Computed values

gaseous Al(iPr-amd)I2, 10 Pa in 100 Pa of N2, iPr-amd: N,N'-diisopropylacetamidinate; unimolecular rate theory on ωB97M-V//PBE0-D3(BJ) (remark: this method missed its lab check on main-group rates); log10 of an upper bound on the total one-step unimolecular decomposition rate in s⁻¹ (100 °C): -22.9; log10 of an upper bound on the total one-step unimolecular decomposition rate in s⁻¹ (200 °C): -14.2; log10 of an upper bound on the total one-step unimolecular decomposition rate in s⁻¹ (300 °C): -8.0; log10 of an upper bound on the total one-step unimolecular decomposition rate in s⁻¹ (400 °C): -3.7; temperature at which an upper bound on the total one-step unimolecular decomposition rate reaches 0.01 s⁻¹: 450 °C
gaseous NbCl4, p = 10 Pa, p(N2) = 100 Pa; unimolecular rate theory on r2SCAN-D4//PBE0-D3(BJ) (remark: the same calculation in ωB97M-V missed its lab check on main-group rates); log10 of an upper bound on the total one-step unimolecular decomposition rate in s⁻¹ (100 °C): -40.8; log10 of an upper bound on the total one-step unimolecular decomposition rate in s⁻¹ (200 °C): -28.7; log10 of an upper bound on the total one-step unimolecular decomposition rate in s⁻¹ (300 °C): -21.0; log10 of an upper bound on the total one-step unimolecular decomposition rate in s⁻¹ (400 °C): -15.7
gaseous CH2C(NH2)NH2, 10 Pa in 100 Pa of N2; unimolecular rate theory on ωB97M-V//PBE0-D3(BJ) (remark: this method missed its lab check on main-group rates; faster routes may be missing); log10 of an upper bound on the total one-step unimolecular decomposition rate in s⁻¹ (100 °C): -33.4; log10 of an upper bound on the total one-step unimolecular decomposition rate in s⁻¹ (200 °C): -22.7; log10 of an upper bound on the total one-step unimolecular decomposition rate in s⁻¹ (300 °C): -15.7; log10 of an upper bound on the total one-step unimolecular decomposition rate in s⁻¹ (400 °C): -10.8; temperature at which an upper bound on the total one-step unimolecular decomposition rate reaches 0.01 s⁻¹: 705 °C
gaseous CH2CHI, p = 10 Pa, p(N2) = 100 Pa; unimolecular rate theory on ωB97M(2)//PBE0-D3(BJ) (remark: the same calculation in ωB97M-V missed its lab check on main-group rates; faster routes may be missing); log10 of an upper bound on the total one-step unimolecular decomposition rate in s⁻¹ (100 °C): -23.4; log10 of an upper bound on the total one-step unimolecular decomposition rate in s⁻¹ (200 °C): -15.6; log10 of an upper bound on the total one-step unimolecular decomposition rate in s⁻¹ (300 °C): -10.6; log10 of an upper bound on the total one-step unimolecular decomposition rate in s⁻¹ (400 °C): -7.1; temperature at which an upper bound on the total one-step unimolecular decomposition rate reaches 0.01 s⁻¹: 640 °C
gaseous AlCl2F, p = 10 Pa, p(N2) = 100 Pa; unimolecular rate theory on r2SCAN-D4//PBE0-D3(BJ) (remark: the same calculation in ωB97M-V missed its lab check on main-group rates); log10 of an upper bound on the total one-step unimolecular decomposition rate in s⁻¹ (100 °C): -52.1; log10 of an upper bound on the total one-step unimolecular decomposition rate in s⁻¹ (200 °C): -38.4; log10 of an upper bound on the total one-step unimolecular decomposition rate in s⁻¹ (300 °C): -29.5; log10 of an upper bound on the total one-step unimolecular decomposition rate in s⁻¹ (400 °C): -23.3
gaseous HfI4, p = 10 Pa, p(N2) = 100 Pa; unimolecular rate theory on CCSD(T)//PBE0-D3(BJ) (remark: the same calculation in ωB97M-V missed its lab check on main-group rates); log10 of an upper bound on the total one-step unimolecular decomposition rate in s⁻¹ (100 °C): -32.7; log10 of an upper bound on the total one-step unimolecular decomposition rate in s⁻¹ (200 °C): -22.4; log10 of an upper bound on the total one-step unimolecular decomposition rate in s⁻¹ (300 °C): -15.9; log10 of an upper bound on the total one-step unimolecular decomposition rate in s⁻¹ (400 °C): -11.5
gaseous RuCp2, p = 10 Pa, p(N2) = 100 Pa; unimolecular rate theory on CCSD(T)//PBE0-D3(BJ) (remark: the same calculation in ωB97M-V missed its lab check on main-group rates); log10 of an upper bound on the total one-step unimolecular decomposition rate in s⁻¹ (100 °C): -49.0; log10 of an upper bound on the total one-step unimolecular decomposition rate in s⁻¹ (200 °C): -34.8; log10 of an upper bound on the total one-step unimolecular decomposition rate in s⁻¹ (300 °C): -25.5; log10 of an upper bound on the total one-step unimolecular decomposition rate in s⁻¹ (400 °C): -19.0
gaseous cyclo[CH2CH2CH2CH2CH2CH2CH2CH2], 10 Pa in 100 Pa of N2; unimolecular rate theory on CCSD(T)//PBE0-D3(BJ) (remark: the same calculation in ωB97M-V missed its lab check on main-group rates; faster routes may be missing); log10 of an upper bound on the total one-step unimolecular decomposition rate in s⁻¹ (100 °C): -37.6; log10 of an upper bound on the total one-step unimolecular decomposition rate in s⁻¹ (200 °C): -26.0; log10 of an upper bound on the total one-step unimolecular decomposition rate in s⁻¹ (300 °C): -18.3; log10 of an upper bound on the total one-step unimolecular decomposition rate in s⁻¹ (400 °C): -13.0; temperature at which an upper bound on the total one-step unimolecular decomposition rate reaches 0.01 s⁻¹: 770 °C
gaseous Ir(EtCp)(chd), 10 Pa in 100 Pa of N2, chd: 1,3-cyclohexadiene; unimolecular rate theory on ωB97M-V//PBE0-D3(BJ) (remark: this method missed its lab check on main-group rates; faster routes may be missing); log10 of an upper bound on the total one-step unimolecular decomposition rate in s⁻¹ (100 °C): -29.0; log10 of an upper bound on the total one-step unimolecular decomposition rate in s⁻¹ (200 °C): -18.7; log10 of an upper bound on the total one-step unimolecular decomposition rate in s⁻¹ (300 °C): -12.1; log10 of an upper bound on the total one-step unimolecular decomposition rate in s⁻¹ (400 °C): -7.4; temperature at which an upper bound on the total one-step unimolecular decomposition rate reaches 0.01 s⁻¹: 570 °C
gaseous WO2, p = 10 Pa, p(N2) = 100 Pa; unimolecular rate theory on ωB97M-V//PBE0-D3(BJ) (remark: this method missed its lab check on main-group rates; unsure, as CCSD(T) disagrees; spin-contaminated; spin-orbit coupling is treated only roughly; a ground state's spin is unsure); log10 of an upper bound on the total one-step unimolecular decomposition rate in s⁻¹ (100 °C): -78.1; log10 of an upper bound on the total one-step unimolecular decomposition rate in s⁻¹ (200 °C): -59.6; log10 of an upper bound on the total one-step unimolecular decomposition rate in s⁻¹ (300 °C): -47.5; log10 of an upper bound on the total one-step unimolecular decomposition rate in s⁻¹ (400 °C): -39.0
gaseous Ir(acac)3, 10 Pa in 100 Pa of N2, acac: acetylacetonate; unimolecular rate theory on PBE0-D3(BJ) (remark: the same calculation in ωB97M-V missed its lab check on main-group rates); log10 of an upper bound on the total one-step unimolecular decomposition rate in s⁻¹ (100 °C): -20.6; log10 of an upper bound on the total one-step unimolecular decomposition rate in s⁻¹ (200 °C): -11.5; log10 of an upper bound on the total one-step unimolecular decomposition rate in s⁻¹ (300 °C): -5.6; log10 of an upper bound on the total one-step unimolecular decomposition rate in s⁻¹ (400 °C): -1.4; temperature at which an upper bound on the total one-step unimolecular decomposition rate reaches 0.01 s⁻¹: 385 °C
gaseous CH3CH(CH3)NCHCHNC(CH2)CH3, 10 Pa in 100 Pa of N2; unimolecular rate theory on CCSD(T)//PBE0-D3(BJ) (remark: the same calculation in ωB97M-V missed its lab check on main-group rates; faster routes may be missing); log10 of an upper bound on the total one-step unimolecular decomposition rate in s⁻¹ (100 °C): -23.1; log10 of an upper bound on the total one-step unimolecular decomposition rate in s⁻¹ (200 °C): -14.2; log10 of an upper bound on the total one-step unimolecular decomposition rate in s⁻¹ (300 °C): -8.4; log10 of an upper bound on the total one-step unimolecular decomposition rate in s⁻¹ (400 °C): -4.3; temperature at which an upper bound on the total one-step unimolecular decomposition rate reaches 0.01 s⁻¹: 470 °C
gaseous RhI3, 10 Pa in 100 Pa of N2; unimolecular rate theory on ωB97M(2)//PBE0-D3(BJ) (remark: the same calculation in ωB97M-V missed its lab check on main-group rates; the fastest channel needs a change of spin, so may be far slower; a ground state's spin is unsure); log10 of an upper bound on the total one-step unimolecular decomposition rate in s⁻¹ (100 °C): -13.9; log10 of an upper bound on the total one-step unimolecular decomposition rate in s⁻¹ (200 °C): -8.6; log10 of an upper bound on the total one-step unimolecular decomposition rate in s⁻¹ (300 °C): -5.2; log10 of an upper bound on the total one-step unimolecular decomposition rate in s⁻¹ (400 °C): -2.9; temperature at which an upper bound on the total one-step unimolecular decomposition rate reaches 0.01 s⁻¹: 450 °C
gaseous RhCl(PF3)2, p = 10 Pa, p(N2) = 100 Pa; unimolecular rate theory on CCSD(T)//PBE0-D3(BJ) (remark: the same calculation in ωB97M-V missed its lab check on main-group rates; faster routes may be missing); log10 of an upper bound on the total one-step unimolecular decomposition rate in s⁻¹ (100 °C): -11.3; log10 of an upper bound on the total one-step unimolecular decomposition rate in s⁻¹ (200 °C): -4.8; log10 of an upper bound on the total one-step unimolecular decomposition rate in s⁻¹ (300 °C): -0.6; log10 of an upper bound on the total one-step unimolecular decomposition rate in s⁻¹ (400 °C): 2.4; temperature at which an upper bound on the total one-step unimolecular decomposition rate reaches 0.01 s⁻¹: 260 °C
gaseous AlH(CH3)F, p = 10 Pa, p(N2) = 100 Pa; unimolecular rate theory on ωB97M(2)//PBE0-D3(BJ) (remark: the same calculation in ωB97M-V missed its lab check on main-group rates); log10 of an upper bound on the total one-step unimolecular decomposition rate in s⁻¹ (100 °C): -31.8; log10 of an upper bound on the total one-step unimolecular decomposition rate in s⁻¹ (200 °C): -21.6; log10 of an upper bound on the total one-step unimolecular decomposition rate in s⁻¹ (300 °C): -15.0; log10 of an upper bound on the total one-step unimolecular decomposition rate in s⁻¹ (400 °C): -10.5; temperature at which an upper bound on the total one-step unimolecular decomposition rate reaches 0.01 s⁻¹: 750 °C
gaseous Rh(C2H4)2(acac), 10 Pa in 100 Pa of N2, acac: acetylacetonate; unimolecular rate theory on CCSD(T)//PBE0-D3(BJ) (remark: the same calculation in ωB97M-V missed its lab check on main-group rates); log10 of an upper bound on the total one-step unimolecular decomposition rate in s⁻¹ (100 °C): -6.5; log10 of an upper bound on the total one-step unimolecular decomposition rate in s⁻¹ (200 °C): -1.0; log10 of an upper bound on the total one-step unimolecular decomposition rate in s⁻¹ (300 °C): 2.5; log10 of an upper bound on the total one-step unimolecular decomposition rate in s⁻¹ (400 °C): 4.9; temperature at which an upper bound on the total one-step unimolecular decomposition rate reaches 0.01 s⁻¹: 180 °C
gaseous CH3NCNCH3, 10 Pa in 100 Pa of N2; unimolecular rate theory on ωB97M-V//PBE0-D3(BJ) (remark: this method missed its lab check on main-group rates; faster routes may be missing); log10 of an upper bound on the total one-step unimolecular decomposition rate in s⁻¹ (100 °C): -22.6; log10 of an upper bound on the total one-step unimolecular decomposition rate in s⁻¹ (200 °C): -13.9; log10 of an upper bound on the total one-step unimolecular decomposition rate in s⁻¹ (300 °C): -8.3; log10 of an upper bound on the total one-step unimolecular decomposition rate in s⁻¹ (400 °C): -4.4; temperature at which an upper bound on the total one-step unimolecular decomposition rate reaches 0.01 s⁻¹: 485 °C
gaseous RhCl(CO)2, 10 Pa in 100 Pa of N2; unimolecular rate theory on PBE0-D3(BJ) (remark: the same calculation in ωB97M-V missed its lab check on main-group rates; faster routes may be missing); log10 of an upper bound on the total one-step unimolecular decomposition rate in s⁻¹ (100 °C): -11.9; log10 of an upper bound on the total one-step unimolecular decomposition rate in s⁻¹ (200 °C): -5.4; log10 of an upper bound on the total one-step unimolecular decomposition rate in s⁻¹ (300 °C): -1.2; log10 of an upper bound on the total one-step unimolecular decomposition rate in s⁻¹ (400 °C): 1.7; temperature at which an upper bound on the total one-step unimolecular decomposition rate reaches 0.01 s⁻¹: 280 °C
gaseous AlBr3, p = 10 Pa, p(N2) = 100 Pa; unimolecular rate theory on ωB97M(2)//PBE0-D3(BJ) (remark: the same calculation in ωB97M-V missed its lab check on main-group rates); log10 of an upper bound on the total one-step unimolecular decomposition rate in s⁻¹ (100 °C): -42.5; log10 of an upper bound on the total one-step unimolecular decomposition rate in s⁻¹ (200 °C): -30.8; log10 of an upper bound on the total one-step unimolecular decomposition rate in s⁻¹ (300 °C): -23.3; log10 of an upper bound on the total one-step unimolecular decomposition rate in s⁻¹ (400 °C): -18.1
gaseous CH3N(CH3)CH2CHCH2, p = 10 Pa, p(N2) = 100 Pa; unimolecular rate theory on r2SCAN-D4//PBE0-D3(BJ) (remark: the same calculation in ωB97M-V missed its lab check on main-group rates; faster routes may be missing); log10 of an upper bound on the total one-step unimolecular decomposition rate in s⁻¹ (100 °C): -11.4; log10 of an upper bound on the total one-step unimolecular decomposition rate in s⁻¹ (200 °C): -4.9; log10 of an upper bound on the total one-step unimolecular decomposition rate in s⁻¹ (300 °C): -0.7; log10 of an upper bound on the total one-step unimolecular decomposition rate in s⁻¹ (400 °C): 2.0; temperature at which an upper bound on the total one-step unimolecular decomposition rate reaches 0.01 s⁻¹: 265 °C
gaseous Al(CH3)Cl2, p = 10 Pa, p(N2) = 100 Pa; unimolecular rate theory on ωB97M-V//PBE0-D3(BJ) (remark: this method missed its lab check on main-group rates); log10 of an upper bound on the total one-step unimolecular decomposition rate in s⁻¹ (100 °C): -32.2; log10 of an upper bound on the total one-step unimolecular decomposition rate in s⁻¹ (200 °C): -21.7; log10 of an upper bound on the total one-step unimolecular decomposition rate in s⁻¹ (300 °C): -15.0; log10 of an upper bound on the total one-step unimolecular decomposition rate in s⁻¹ (400 °C): -10.4; temperature at which an upper bound on the total one-step unimolecular decomposition rate reaches 0.01 s⁻¹: 755 °C
gaseous Pt(MeCp)(CH3)3, 10 Pa in 100 Pa of N2; unimolecular rate theory on r2SCAN-D4//PBE0-D3(BJ) (remark: the same calculation in ωB97M-V missed its lab check on main-group rates; faster routes may be missing); log10 of an upper bound on the total one-step unimolecular decomposition rate in s⁻¹ (100 °C): -9.1; log10 of an upper bound on the total one-step unimolecular decomposition rate in s⁻¹ (200 °C): -3.2; log10 of an upper bound on the total one-step unimolecular decomposition rate in s⁻¹ (300 °C): 0.7; log10 of an upper bound on the total one-step unimolecular decomposition rate in s⁻¹ (400 °C): 3.4; temperature at which an upper bound on the total one-step unimolecular decomposition rate reaches 0.01 s⁻¹: 225 °C
gaseous CH3CH(CH3)NCCHNC(CH3)CH3, p = 10 Pa, p(N2) = 100 Pa; unimolecular rate theory on ωB97M-V//PBE0-D3(BJ) (remark: this method missed its lab check on main-group rates; faster routes may be missing); log10 of an upper bound on the total one-step unimolecular decomposition rate in s⁻¹ (100 °C): -5.2; log10 of an upper bound on the total one-step unimolecular decomposition rate in s⁻¹ (200 °C): 0.3; log10 of an upper bound on the total one-step unimolecular decomposition rate in s⁻¹ (300 °C): 3.7; log10 of an upper bound on the total one-step unimolecular decomposition rate in s⁻¹ (400 °C): 5.6; temperature at which an upper bound on the total one-step unimolecular decomposition rate reaches 0.01 s⁻¹: 155 °C
gaseous Ru(dmbd)(CO)3, 10 Pa in 100 Pa of N2, dmbd: 2,3-dimethylbutadiene; unimolecular rate theory on ωB97M(2)//PBE0-D3(BJ) (remark: the same calculation in ωB97M-V missed its lab check on main-group rates); log10 of an upper bound on the total one-step unimolecular decomposition rate in s⁻¹ (100 °C): -6.2; log10 of an upper bound on the total one-step unimolecular decomposition rate in s⁻¹ (200 °C): -1.0; log10 of an upper bound on the total one-step unimolecular decomposition rate in s⁻¹ (300 °C): 2.4; log10 of an upper bound on the total one-step unimolecular decomposition rate in s⁻¹ (400 °C): 4.8; temperature at which an upper bound on the total one-step unimolecular decomposition rate reaches 0.01 s⁻¹: 175 °C
gaseous cyclo[CH(SiI3)CHCHCHCH], p = 10 Pa, p(N2) = 100 Pa; unimolecular rate theory on PBE0-D3(BJ) (remark: the same calculation in ωB97M-V missed its lab check on main-group rates; faster routes may be missing); log10 of an upper bound on the total one-step unimolecular decomposition rate in s⁻¹ (100 °C): -17.4; log10 of an upper bound on the total one-step unimolecular decomposition rate in s⁻¹ (200 °C): -9.4; log10 of an upper bound on the total one-step unimolecular decomposition rate in s⁻¹ (300 °C): -4.2; log10 of an upper bound on the total one-step unimolecular decomposition rate in s⁻¹ (400 °C): -0.6; temperature at which an upper bound on the total one-step unimolecular decomposition rate reaches 0.01 s⁻¹: 360 °C
gaseous TaCl5, p = 10 Pa, p(N2) = 100 Pa; unimolecular rate theory on ωB97M(2)//PBE0-D3(BJ) (remark: the same calculation in ωB97M-V missed its lab check on main-group rates); log10 of an upper bound on the total one-step unimolecular decomposition rate in s⁻¹ (100 °C): -31.6; log10 of an upper bound on the total one-step unimolecular decomposition rate in s⁻¹ (200 °C): -21.3; log10 of an upper bound on the total one-step unimolecular decomposition rate in s⁻¹ (300 °C): -14.5; log10 of an upper bound on the total one-step unimolecular decomposition rate in s⁻¹ (400 °C): -9.9; temperature at which an upper bound on the total one-step unimolecular decomposition rate reaches 0.01 s⁻¹: 720 °C
gaseous TiI3, p = 10 Pa, p(N2) = 100 Pa; unimolecular rate theory on CCSD(T)//PBE0-D3(BJ) (remark: the same calculation in ωB97M-V missed its lab check on main-group rates); log10 of an upper bound on the total one-step unimolecular decomposition rate in s⁻¹ (100 °C): -26.0; log10 of an upper bound on the total one-step unimolecular decomposition rate in s⁻¹ (200 °C): -18.0; log10 of an upper bound on the total one-step unimolecular decomposition rate in s⁻¹ (300 °C): -12.8; log10 of an upper bound on the total one-step unimolecular decomposition rate in s⁻¹ (400 °C): -9.3; temperature at which an upper bound on the total one-step unimolecular decomposition rate reaches 0.01 s⁻¹: 795 °C
gaseous CHICO, 10 Pa in 100 Pa of N2; unimolecular rate theory on PBE0-D3(BJ) (remark: the same calculation in ωB97M-V missed its lab check on main-group rates; faster routes may be missing); log10 of an upper bound on the total one-step unimolecular decomposition rate in s⁻¹ (100 °C): -18.2; log10 of an upper bound on the total one-step unimolecular decomposition rate in s⁻¹ (200 °C): -11.8; log10 of an upper bound on the total one-step unimolecular decomposition rate in s⁻¹ (300 °C): -7.7; log10 of an upper bound on the total one-step unimolecular decomposition rate in s⁻¹ (400 °C): -4.8; temperature at which an upper bound on the total one-step unimolecular decomposition rate reaches 0.01 s⁻¹: 545 °C
gaseous CH2NH, p = 10 Pa, p(N2) = 100 Pa; unimolecular rate theory on PBE0-D3(BJ) (remark: the same calculation in ωB97M-V missed its lab check on main-group rates); log10 of an upper bound on the total one-step unimolecular decomposition rate in s⁻¹ (100 °C): -36.4; log10 of an upper bound on the total one-step unimolecular decomposition rate in s⁻¹ (200 °C): -26.1; log10 of an upper bound on the total one-step unimolecular decomposition rate in s⁻¹ (300 °C): -19.4; log10 of an upper bound on the total one-step unimolecular decomposition rate in s⁻¹ (400 °C): -14.7
gaseous Hdmpd, 10 Pa in 100 Pa of N2, Hdmpd: 2,4-dimethyl-1,3-pentadiene, dmpd: 2,4-dimethylpentadienyl; unimolecular rate theory on PBE0-D3(BJ) (remark: the same calculation in ωB97M-V missed its lab check on main-group rates; faster routes may be missing); log10 of an upper bound on the total one-step unimolecular decomposition rate in s⁻¹ (100 °C): -29.4; log10 of an upper bound on the total one-step unimolecular decomposition rate in s⁻¹ (200 °C): -19.1; log10 of an upper bound on the total one-step unimolecular decomposition rate in s⁻¹ (300 °C): -12.4; log10 of an upper bound on the total one-step unimolecular decomposition rate in s⁻¹ (400 °C): -7.6; temperature at which an upper bound on the total one-step unimolecular decomposition rate reaches 0.01 s⁻¹: 575 °C
gaseous Mo(CH2CHCHCH2)3, p = 10 Pa, p(N2) = 100 Pa; unimolecular rate theory on ωB97M(2)//PBE0-D3(BJ) (remark: the same calculation in ωB97M-V missed its lab check on main-group rates; the fastest channel needs a change of spin, so may be far slower; far from the other functionals; a ground state's spin is unsure); log10 of an upper bound on the total one-step unimolecular decomposition rate in s⁻¹ (100 °C): -7.0; log10 of an upper bound on the total one-step unimolecular decomposition rate in s⁻¹ (200 °C): -1.0; log10 of an upper bound on the total one-step unimolecular decomposition rate in s⁻¹ (300 °C): 2.9; log10 of an upper bound on the total one-step unimolecular decomposition rate in s⁻¹ (400 °C): 5.4; temperature at which an upper bound on the total one-step unimolecular decomposition rate reaches 0.01 s⁻¹: 180 °C
gaseous CH3C(CH3)NH, 10 Pa in 100 Pa of N2; unimolecular rate theory on CCSD(T)//PBE0-D3(BJ) (remark: the same calculation in ωB97M-V missed its lab check on main-group rates; faster routes may be missing); log10 of an upper bound on the total one-step unimolecular decomposition rate in s⁻¹ (100 °C): -32.8; log10 of an upper bound on the total one-step unimolecular decomposition rate in s⁻¹ (200 °C): -21.9; log10 of an upper bound on the total one-step unimolecular decomposition rate in s⁻¹ (300 °C): -14.7; log10 of an upper bound on the total one-step unimolecular decomposition rate in s⁻¹ (400 °C): -9.8; temperature at which an upper bound on the total one-step unimolecular decomposition rate reaches 0.01 s⁻¹: 660 °C